DFT results

When Hf2(BO4)(PO4) (space group I-4) is calculated with r²SCAN, the calculated band gap is 4.27 eV.
We ran r2SCAN+D4 on H2TeO4 (space group P21/c) and found that its atomic volume is 9.7 Å³ per atom.
When Hf2Zr2Hg2C3 (space group R-3m) is calculated with r²SCAN, the atomic volume is 16.0 Å³ per atom.
When a Zr2Ga(10-12) slab (space group P6_3/mmc) is calculated with r²SCAN, the surface energy is 1.84 J/m2.
When Ta3MoGa2C3 (space group R3m) is calculated with a learned potential, on slabs that it relaxed and DFT didn't, the Wulff-averaged surface energy from slabs optimized by a machine learning interatomic potential without DFT relaxation is 1.98 J/m2, the relative area of the predominant {hkl} family on the equilibrium crystal shape (ECS), from MLIP-optimized slabs without DFT reoptimization is 61 %, the equilibrium morphology flatness from MLFF-optimised slabs without DFT re-optimisation is 1.13, the elongation of the Wulff polyhedron based on surface slabs relaxed by a machine-learned force field instead of DFT is 1 and the sphericity of the equilibrium crystal shape from slabs relaxed with a machine-learning potential rather than DFT is 0.86.
When MnCoNiSi (space group F-43m) is calculated with r²SCAN, the max. atomic moment is 3.55 Bohr magnetons, the μ_0M_s is 1.50 T, the magnitude of the spin polarization at the Fermi level is 7 % and the E(lowest non-FM order) − E(FM) is 103 meV per magnetic atom.
We ran r²SCAN on SnS (space group P213) and found that its shallow-donor binding energy in the hydrogenic effective-mass approximation is 33.2 meV, its hydrogenic donor radius is 13.8 angstrom and its static dielectric constant for point-charge screening is 15.7.
We ran r²SCAN on Mo3Ni20B6 (space group C2/m) and found that its atomic volume is 9.9 Å³ per atom.
We ran r²SCAN on PbMgCl6 (space group P-31c) and found that its ρ is 3.33 g/cm^3, its decomposition energy ΔEd (compound minus competing phases) is 31 meV/atom and its atomisation energy per atom is 2.87 eV/atom.
When ZnBeTe2 (space group R3m) is calculated with r2SCAN+rVV10, the calculated band gap is 2.13 eV.
When TaPd3Pt4 (space group I4/mmm) is calculated with r²SCAN, the total magnetic moment per atom is 0.00 Bohr magnetons per atom.
When a LaNiC2(211) slab (space group Amm2) (no spin) is calculated with r²SCAN, the surface energy is 1.44 J/m2.
When Ta2Te3 (space group P6_3/mmc) is calculated with r2SCAN+rVV10, the decomposition energy ΔEd (compound minus competing phases) is 105 meV/atom and the density of states at the Fermi level is 0.37 per eV per atom.
We ran r²SCAN on LaY2O4 (space group R-3m) (remark: the magnetic order is undecided) and found that its max. atomic moment is 0.12 Bohr magnetons, its μ_0M_s is 0.05 T and its magnitude of the spin polarization at the Fermi level is 1 %.
When Cs3NbS4 (space group Pnma) is calculated with HSE06, the atomic volume is 37.3 Å³ per atom.
We ran r²SCAN on ZrCu2Zn3 (space group P6/mmm) and found that its total magnetic moment per atom is 0.00 Bohr magnetons per atom.
When CdSnO2(OH)2 (space group C2/m) is calculated with r²SCAN, the ΔEf is -1.40 eV/atom.
When K2Sn2W3O12 (space group I2_13) is calculated with derived from HSE06, and from the study of self-trapping (r2SCAN, with the carrier's self-interaction removed), with any spin-orbit correction, the calculated electron polaron level relative to the valence band maximum, with any spin-orbit correction to Eg is 1.80 eV.
When the H_i defect in CaSn2Bi2 (space group R-3m) is calculated with r²SCAN (remark: in a cell of 15 atoms), the H binding energy (one added atom) is -0.72 eV and the partial atomic volume of a single added H atom is 7.0 Å^3.
We ran r2SCAN+rVV10 on a PaOF3(01-12) slab (space group R-3c) and found that its surface energy is 0.67 J/m2.
When V12O19 (space group P-1) is calculated with r²SCAN, the compression modulus is 187 GPa.
We ran r²SCAN on Nb5Ge3 (space group I4/mcm) and found that its total magnetic moment per atom is 0.00 Bohr magnetons per atom.
We ran r2SCAN+rVV10 on CsTh2As2P (space group P-3m1) and found that its total magnetic moment per atom is 0.00 Bohr magnetons per atom.
We ran r²SCAN on an IrPt3Si2(110) slab (space group Pmmm) and found that its WF is 5.08 eV.
We ran HSE06 on ThAl4C4 (space group I4/m) and found that its calculated min. direct gap is 0.83 eV and its bandgap calculated with spin–orbit coupling (SOC) is 0.35 eV.
When a Cu15Sc7Ir8O30(11-1) slab (space group C2/m) is calculated with r²SCAN (remark: may be polar), the surface energy is 1.38 J/m2.
When Ce2Si2S7 (space group P-1) is calculated with r²SCAN, the atomic volume is 22.7 Å³ per atom.
We ran r2SCAN+rVV10 on MgRh3B (space group Pm-3m) and found that its shear modulus is 109 GPa and its modulus of elasticity in tension is 277 GPa.
We ran r2SCAN+rVV10 on SrGe3 (space group R-3m) and found that its compression modulus is 57 GPa.
When Dy2Co2Sn (space group Immm) is calculated with r²SCAN, the atomic volume is 19.9 Å³ per atom.
When CuAs2O6 (space group C2/m) is calculated with r²SCAN, the calculated band gap is 0.87 eV.
When K8W3S7 (space group R-3) is calculated with HSE06, the calculated min. direct gap is 0.87 eV and the bandgap calculated with spin–orbit coupling (SOC) is 0.74 eV.